First-principles data

compound, symmetry, case, functional, remark, result
Sc₃InN₂, P6₃/mmc, (101̄0) face, r2SCAN, -, γ_surf 1.31 J m⁻²
Y₂AsBr₂, P3̄m1, -, r2SCAN, -, calculated electronic band gap 0.00 eV
Sr₂Rh₄PtB₄, Fmmm, (010) face, r2SCAN, -, γ_surf 1.32 J m⁻²
PbHgSe, Cmme, -, LDA, -, K0 46 GPa
Ag2O3, Fdd2, "temperature: 300, mass of: O, mass: 108.0", "Boltzmann equation in r²SCAN, with O's mass set to 108", -, "relative coherence contribution to the lattice thermal conductivity at 300 K (BTE, r2SCAN, one element's mass changed) 2.51 %; relative weight of four-phonon processes in the scattering of heat-conducting phonons at 300 K after changing the mass of one atomic species (r2SCAN Boltzmann transport) 4.8 %; Λ50 at 300 K (phonon BTE, r2SCAN, mass of one element changed) 74.3 nm; κL along a at 300 K (BTE, r2SCAN, one element's mass modified) 9.85 W/m·K; b-direction κph at 300 K from the Peierls–Boltzmann equation at the r²SCAN level, with one element assigned a different atomic mass 9.32 W/m·K; phonon thermal conductivity in the c direction at 300 K from the BTE with r2SCAN force constants and one element assigned a different mass 5.14 W/m·K"
BiScTeO6, P-31c, -, r2SCAN, -, "largest eigenvalue of κ_lat (r2SCAN, phonon BTE, T = 300 K) 3.71 W/m·K"
Sr₂Bi₂O₂S₃, C2/m, -, r2SCAN, -, net spin moment 0.00 μB/atom
Ba₄ZrNb₉O₁₈, I4/mmm, -, r2SCAN, -, current spin polarisation (positive for majority spin) 0.00 %; minimum directional plasma frequency 0.92 eV; highest Drude plasma frequency along any direction 3.13 eV; ρλ figure of merit 36.7 10⁻¹⁶ Ω m²; ρ × λ (best axis) 25.8 10⁻¹⁶ Ω m²; worst-axis ρλ product 239.0 10⁻¹⁶ Ω m²
Hg₃WO₆, P1̄, -, r²SCAN+rVV10, -, K0 63 GPa
YPdPb, P6̄2m, -, r2SCAN, -, volume 22.6 Å^3/atom
SrCdTl, C2/m, -, r2SCAN, -, formation enthalpy -0.44 eV/atom
Pd₃Te₄, C2/m, -, r2SCAN, -, bulk resistivity at room temperature 36.5 μΩ·cm
Ta3GeC, Cmcm, -, "the Boltzmann equation for a metal (r²SCAN, scaled by Ziman's formula, with PBEsol's spin-orbit correction)", -, "phonon-limited resistivity at 77 K from the Ziman formula (r2SCAN, including any spin-orbit correction) 7.84 μΩ·cm"
Tm₃InN, Pm3̄m, -, "r²SCAN+rVV10, for the best-conducting or the mean polarisation", -, photon energy at which the interband ε2 reaches 1 for the best-conducting or the mean polarization 1.19 eV; energy of the lowest-lying plasmon mode for the most conducting or the mean polarization 0.78 eV
CrRu3, P63/mmc, -, PBEsol, -, K0 327 GPa
NiCr₂S₄, C2/m, -, r2SCAN, without scattering by spins, "κph,a (300 K, r2SCAN BTE) 4.59 W/m·K; phonon thermal conductivity along b at 300 K from r²SCAN Boltzmann transport calculations 7.94 W/m·K; lattice contribution to the c-axis thermal conductivity at 300 K from Boltzmann transport theory at the r2SCAN level 6.15 W/m·K; κL (avg., isotopically pure, 300 K, r2SCAN-BTE) 6.42 W/m·K; largest eigenvalue of κ_lat (r2SCAN, phonon BTE, T = 300 K) 7.94 W/m·K"
orthorhombic La₂CoO₄, -, -, r²SCAN+U, -, calculated min. direct gap 2.54 eV
Cu2B2SeS3, C2, "gap: HSE06, wavelength: 589, thickness: 500", r²SCAN+rVV10, -, calculated Kane energy parameter of the lowest vertical band-to-band transition 0.01 eV
Ti4V3, R-3m, -, r2SCAN, -, "RMS Fermi velocity vF,rms 2.13 10⁵ m/s; ωp,a 2.83 eV; ωp,b 2.83 eV; plasma frequency along the c axis 2.40 eV"
AgTe₂, Pa3̄, -, r2SCAN, -, density ρ 6.98 g/cm^3; energy relative to competing phases 16 meV atom⁻¹; E_coh per atom 2.51 eV/atom; N(EF) 0.59 per eV per atom
Dy₃Ga₄, Immm, -, r2SCAN, -, density ρ 8.12 g/cm^3; energy relative to competing phases 2 meV atom⁻¹; N(EF) 0.45 per eV per atom
Mg₄Te₃Se, P4̄m2, -, G0W0@r²SCAN (with r²SCAN's spin-orbit coupling added), -, "calculated direct bandgap Eg,dir (G0W0 with SOC) 3.69 eV; lowest direct bandgap relative to the fundamental bandgap (one-shot GW with spin-orbit interaction) 0.00 eV"
tetragonal LiBO₂, -, "temperature: 900, bands: hse06, doping: 19", "Boltzmann transport at a constant relaxation time (r²SCAN's bands fitted to HSE06's, with spin-orbit coupling)", -, "thermoelectric power from the band structure alone for 10¹⁹ holes/cm³ at 900 K 674 μV/K; hole inertial (conductivity) effective mass at 900 K for p = 10¹⁹ cm⁻³ 2.99 m_0; Nv*K* for 10¹⁹ holes/cm³ at T = 900 K 3.0; maximum p-type power factor at 900 K (τ = 10 fs) 71.9 μW/(cm K²); best-axis power factor S²σ at optimal hole doping at 900 K for a relaxation time of 10 fs 76.8 μW/(cm K²); thermoelectric power factor (PF) anisotropy ratio, best/worst axis, with hole doping optimised for the best axis (T = 900 K) 1.1"
LaRhIn₂, Cmcm, -, r²SCAN+rVV10, -, spectral bandwidth of optical hyperbolicity 0.00 eV; CIELAB chroma C*ab 0.0; CIELAB L* 77; redness (a*) 0.00; b* 0.0; minimum plasma energy over polarizations 3.65 eV
RhZn, Pm3̄m, -, r2SCAN, -, bulk resistivity at room temperature 4.7 μΩ·cm
Li₃Ni₅O₁₀, P1, -, r²SCANh, -, calculated electronic band gap 1.40 eV
GdTiSbO₆, P312, -, HSE06, -, calculated min. direct gap 4.75 eV; calculated electronic band gap Eg with SOC included 4.61 eV
HfMn₆Ga₂Sn₄, P6/mmm, -, "r²SCAN+DMFT at 600 K with a fixed double counting, paramagnetic, from the conductivity under 0.5 eV", -, "ħω_p (DMFT, σ(ω) integrated from 0 to 0.5 eV) 3.28 eV"
RuP, Pnma, -, r2SCAN, -, formation enthalpy -0.63 eV/atom
BaSF, C2/m, -, r2SCAN, -, density ρ 4.57 g/cm^3; energy relative to competing phases -14 meV atom⁻¹; E_coh per atom 4.90 eV/atom
Tm₂FeCo₂, Immm, -, r2SCAN, -, K0 102 GPa
CuBTeS, Cc, -, Boltzmann equation in the hybrid HSE06, -, "κC/(κP + κC) at 300 K (phonon BTE, HSE06) 1.29 %; κL anisotropy (max/min) at 300 K from the HSE06 phonon BTE 1.38; κL along the lowest-κ direction at 300 K (HSE06, BTE) 5.45 W/m·K; mean relative phonon linewidth at 300 K (BTE, HSE06) 1.45 %; HSE06 lattice thermal conductivity κ_lat at 300 K, averaged over x, y and z 6.42 W/m·K"